C₁₆H₁₃N₃O₄S₂ (P-1)
functional: DFT-r2SCAN
r2SCAN Eg w/o SOC: 2.89 eV

rubidium zinc selenide (Rb₂ZnSe₂) (Ibam)
functional: DFT-r2SCAN
r2SCAN Eg w/o SOC: 2.75 eV